VW3C4 in Fmm2 by r2SCAN-L (remark: doubtful: it includes the strain energy of another functional's geometry) => energy of mixing from VC and WC in the P-6m2 structure 15.62 meV/atom
V3WC4 in Fmm2 by r2SCAN-L (remark: doubtful: it includes the strain energy of another functional's geometry) => energy of mixing from VC and WC in the P-6m2 structure 33.79 meV/atom